DFT results

crystal & system & method & remark & result \\
\hline
bare Au(111) & ordered monolayer of the phosphonic acid C6H2F5O3P (R-PO(OH)2 → RPO3H* + ½ H2, R = pentafluorophenyl), 3.92 molecules per nm², 2 per cell & BEEF-vdW on rev-vdW-DF2 geometries & this kind of calculation missed its lab check; such changes were mostly too negative; without the herringbone reconstruction & work function shift relative to the uncoated surface 0.85 eV \\
clean tetragonal W2N(001) with the β-Mo2N structure & ordered monolayer of the amine C8H19N (R-NH2 → RNH2*, R = octyl), 3.64 molecules per nm², 2 per cell & optB88-vdW on rev-vdW-DF2 geometries & this kind of calculation missed its lab check; such changes were mostly too negative; noisy by about 0.05 eV & work function shift relative to the uncoated surface -2.23 eV \\
clean (10-10) facet of AlN & ordered monolayer of the carboxylic acid C8H8O2 (R-COOH → RCOO* + H*, R = benzyl, H* on a surface anion), 3.24 molecules per nm², 1 per cell & BEEF-vdW on rev-vdW-DF2 geometries & this kind of calculation missed its lab check; such changes were mostly too negative & vacuum level shift ΔE_vac on coating, excluding band bending -1.25 eV \\
bare Ni(111) substrate & ordered monolayer of the amine C12H27N (R-NH2 → RNH2*, R = dodecyl), 5.5 molecules per nm², 2 per cell & optB88-vdW on rev-vdW-DF2 geometries & this kind of calculation missed its lab check; such changes were mostly too negative; noisy by about 0.05 eV & work function shift relative to the uncoated surface -3.39 eV \\
bare Ru(0001) & ordered monolayer of the thiol C18H38S (R-SH → RS* + ½ H2, R = octadecyl), 4.54 molecules per nm², 2 per cell & optB88-vdW on rev-vdW-DF2 geometries & this kind of calculation missed its lab check; such changes were mostly too negative; noisy by about 0.05 eV & work function shift relative to the uncoated surface -1.89 eV \\
bare Ag(111) substrate & ordered monolayer of the sulfonic acid C4H10O3S (R-SO3H → RSO3* + ½ H2, R = butyl), 4.63 molecules per nm², 1 per cell & r²SCAN+rVV10 on rev-vdW-DF2 geometries & this kind of calculation missed its lab check; such changes were mostly too negative & work function shift relative to the uncoated surface -1.09 eV \\
bare Cu(100) substrate & ordered monolayer of C6H6O (R-OH → RO* + ½ H2, R = phenyl), 5.26 molecules per nm², 2 per cell & r²SCAN+rVV10 on rev-vdW-DF2 geometries & this kind of calculation missed its lab check; such changes were mostly too negative & work function shift relative to the uncoated surface -0.51 eV \\
clean monoclinic WO3(001) & ordered monolayer of the thiol C6HF5S (R-SH → RS* + H*, R = pentafluorophenyl, H* on a surface anion), 3.69 molecules per nm², 2 per cell & rev-vdW-DF2 & this kind of calculation missed its lab check; such changes were mostly too negative; protons moved, so the layer isn't quite the equation's product & vacuum level shift ΔE_vac on coating, excluding band bending -0.21 eV \\
clean (110) facet of RuAl & ordered monolayer of the carboxylic acid C12H24O2 (R-COOH → RCOO* + ½ H2, R = undecyl), 5.32 molecules per nm², 2 per cell & r²SCAN+rVV10 on rev-vdW-DF2 geometries & this kind of calculation missed its lab check; r2SCAN+rVV10's magnetism here may be an artefact; such changes were mostly too negative & work function shift relative to the uncoated surface -1.58 eV \\
bare Ti(0001) substrate & ordered monolayer of the thiol C12H26S (R-SH → RS* + ½ H2, R = dodecyl), 5.39 molecules per nm², 2 per cell & r²SCAN+rVV10 on rev-vdW-DF2 geometries & this kind of calculation missed its lab check; r2SCAN+rVV10's magnetism here may be an artefact; such changes were mostly too negative; without spin, though the layer may be magnetic & work function shift relative to the uncoated surface -2.38 eV \\
bare Al(111) & ordered monolayer of C6H6O (R-OH → RO* + ½ H2, R = phenyl), 4.84 molecules per nm², 2 per cell & r²SCAN+rVV10 on rev-vdW-DF2 geometries & this kind of calculation missed its lab check; such changes were mostly too negative; a thicker slab binds a little more weakly & work function shift relative to the uncoated surface -0.28 eV \\
bare RuO2(110) & ordered monolayer of the carboxylic acid C7H6O2 (R-COOH → RCOO* + H*, R = phenyl, H* on a surface anion), 5.1 molecules per nm², 2 per cell & rev-vdW-DF2 & this kind of calculation missed its lab check; r2SCAN+rVV10's magnetism here may be an artefact; such changes were mostly too negative; not every molecule is bonded to the surface; protons moved, so the layer isn't quite the equation's product; without spin, though the layer may be magnetic & work function shift relative to the uncoated surface -1.72 eV \\
bare Ir(111) substrate & ordered monolayer of the phosphonic acid C12H24F3O3P (R-PO(OH)2 → RPO3H* + ½ H2, R = 12,12,12-trifluorododecyl), 3.14 molecules per nm², 1 per cell & rev-vdW-DF2 & this kind of calculation missed its lab check; such changes were mostly too negative & work function shift relative to the uncoated surface -1.27 eV \\
clean (10-10) facet of GaN & ordered monolayer of the phosphonic acid C11H25O4P (R-PO(OH)2 → RPO3H* + H*, R = 11-hydroxyundecyl, H* on a surface anion), 3.04 molecules per nm², 1 per cell & r²SCAN+rVV10 on rev-vdW-DF2 geometries & this kind of calculation missed its lab check; such changes were mostly too negative; protons moved, so the layer isn't quite the equation's product & vacuum level shift ΔE_vac on coating, excluding band bending 0.70 eV \\
bare Ta(110) substrate & ordered monolayer of the alkyne C8H6 (R-C≡CH → RCC* + ½ H2, R = phenyl), 5.21 molecules per nm², 2 per cell & rev-vdW-DF2 & this kind of calculation missed its lab check; such changes were mostly too negative & work function shift relative to the uncoated surface -0.85 eV \\
hydroxylated monoclinic HfO2(001) with 7.6 bridging OH per nm² & ordered monolayer of the aminosilane C10H17NSi (O-H* + R-SiMe2(NMe2) → O-SiMe2R* + HNMe2, R = phenyl), 2.53 molecules per nm², 2 per cell & r²SCAN+rVV10 on rev-vdW-DF2 geometries & this kind of calculation missed its lab check; such changes were mostly too negative & vacuum level shift ΔE_vac on coating, excluding band bending -0.47 eV \\
uncoated beta-Ga2O3(010) & ordered monolayer of the amine C4H11N (R-NH2 → RNH2*, R = butyl), 2.91 molecules per nm², 2 per cell & rev-vdW-DF2 & this kind of calculation missed its lab check; such changes were mostly too negative; includes a rearrangement of the surface & vacuum level shift ΔE_vac on coating, excluding band bending -1.73 eV \\
bare Pt(111) substrate & ordered monolayer of the carboxylic acid C7H5F9O2 (R-COOH → RCOO* + ½ H2, R = 1H,1H,2H,2H-perfluorohexyl), 3 molecules per nm², 1 per cell & r²SCAN+rVV10 on rev-vdW-DF2 geometries & this kind of calculation missed its lab check; such changes were mostly too negative & work function shift relative to the uncoated surface -0.07 eV \\
bare TiO2(110) in the rutile structure & ordered monolayer of the thiol C10H5F17S (R-SH → RS* + H*, R = 1H,1H,2H,2H-perfluorodecyl, H* on a surface anion), 3.49 molecules per nm², 2 per cell & r²SCAN+rVV10 on rev-vdW-DF2 geometries & this kind of calculation missed its lab check; sensitive to the slab's thickness; such changes were mostly too negative; protons moved, so the layer isn't quite the equation's product & vacuum level shift ΔE_vac on coating, excluding band bending 0.22 eV \\
bare W(110) substrate & ordered monolayer of the carboxylic acid C7H5F9O2 (R-COOH → RCOO* + ½ H2, R = 1H,1H,2H,2H-perfluorohexyl), 3.54 molecules per nm², 1 per cell & BEEF-vdW on rev-vdW-DF2 geometries & this kind of calculation missed its lab check; such changes were mostly too negative; a carboxylate has bent over, and binds through its carbon too & work function shift relative to the uncoated surface 0.92 eV \\
diamond(111) with each outermost C atom bearing one H & ordered monolayer of the alkyne C6H10 (C-H* + R-C≡CH → C-CH=CHR*, R = butyl), 4.56 molecules per nm², 1 per cell & rev-vdW-DF2 & this kind of calculation missed its lab check; such changes were mostly too negative & vacuum level shift ΔE_vac on coating, excluding band bending -0.50 eV \\
bare ZrN(100) & ordered monolayer of the thiol C8H18S (R-SH → RS* + ½ H2, R = octyl), 3.18 molecules per nm², 1 per cell & r²SCAN+rVV10 on rev-vdW-DF2 geometries & this kind of calculation missed its lab check; such changes were mostly too negative & work function shift relative to the uncoated surface 1.01 eV \\
bare SnO2(110) in the rutile structure & ordered monolayer of the thiol C6H6S (R-SH → RS* + H*, R = phenyl, H* on a surface anion), 3.11 molecules per nm², 2 per cell & BEEF-vdW on rev-vdW-DF2 geometries & this kind of calculation missed its lab check; sensitive to the slab's thickness; such changes were mostly too negative & vacuum level shift ΔE_vac on coating, excluding band bending -1.24 eV \\
clean (100) facet of MgO & ordered monolayer of the carboxylic acid C9H18O2 (R-COOH → RCOO* + H*, R = octyl, H* on a surface anion), 3.25 molecules per nm², 2 per cell & optB88-vdW on rev-vdW-DF2 geometries & this kind of calculation missed its lab check; such changes were mostly too negative & vacuum level shift ΔE_vac on coating, excluding band bending 0.70 eV \\
clean θ-TaN(0001) (Ta-terminated) & ordered monolayer of the thiol C18H38S (R-SH → RS* + ½ H2, R = octadecyl), 3.84 molecules per nm², 2 per cell & r²SCAN+rVV10 on rev-vdW-DF2 geometries & this kind of calculation missed its lab check; such changes were mostly too negative & work function shift relative to the uncoated surface -2.00 eV \\
bare tetragonal SrTiO3(001), SrO-ended & ordered monolayer of the phosphonic acid C12H27O3P (R-PO(OH)2 → RPO3H* + H*, R = dodecyl, H* on a surface anion), 4.95 molecules per nm², 3 per cell & r²SCAN+rVV10 on rev-vdW-DF2 geometries & this kind of calculation missed its lab check; such changes were mostly too negative & vacuum level shift ΔE_vac on coating, excluding band bending 1.91 eV \\
clean wurtzite ZnO(10-10) & ordered monolayer of the carboxylic acid C12H24O2 (R-COOH → RCOO* + H*, R = undecyl, H* on a surface anion), 3.98 molecules per nm², 2 per cell & BEEF-vdW on rev-vdW-DF2 geometries & this kind of calculation missed its lab check; such changes were mostly too negative & vacuum level shift ΔE_vac on coating, excluding band bending -0.54 eV \\
bare Nb(110) substrate & ordered monolayer of the thiol C4H10S (R-SH → RS* + ½ H2, R = butyl), 3.72 molecules per nm², 2 per cell & r²SCAN+rVV10 on rev-vdW-DF2 geometries & this kind of calculation missed its lab check; such changes were mostly too negative & work function shift relative to the uncoated surface -2.04 eV \\
bare Rh(111) & ordered monolayer of the carboxylic acid C12H22O2 (R-COOH → RCOO* + ½ H2, R = undec-10-enyl), 4.02 molecules per nm², 1 per cell & optB88-vdW on rev-vdW-DF2 geometries & this kind of calculation missed its lab check; such changes were mostly too negative; noisy by about 0.05 eV & work function shift relative to the uncoated surface -1.10 eV \\
clean (110) facet of NiAl & ordered monolayer of the carboxylic acid C8H8O2 (R-COOH → RCOO* + ½ H2, R = benzyl), 3.46 molecules per nm², 2 per cell & BEEF-vdW on rev-vdW-DF2 geometries & this kind of calculation missed its lab check; such changes were mostly too negative & work function shift relative to the uncoated surface -1.35 eV \\
bare Re(0001) & ordered monolayer of the thiol C18H38S (R-SH → RS* + ½ H2, R = octadecyl), 4.36 molecules per nm², 2 per cell & BEEF-vdW on rev-vdW-DF2 geometries & this kind of calculation missed its lab check; such changes were mostly too negative & work function shift relative to the uncoated surface -1.70 eV \\
H-terminated Si(110) (one H per surface Si atom) & ordered monolayer of the alkene C8H8 (Si-H* + R-CH=CH2 → Si-CH2CH2R*, R = phenyl), 4.79 molecules per nm², 2 per cell & BEEF-vdW on rev-vdW-DF2 geometries & this kind of calculation missed its lab check; such changes were mostly too negative & vacuum level shift ΔE_vac on coating, excluding band bending -0.56 eV \\